monoclinic NaRbBi2O4 (No. 5) was studied in M06-HF, where its calculated energy gap equals 9.12 eV.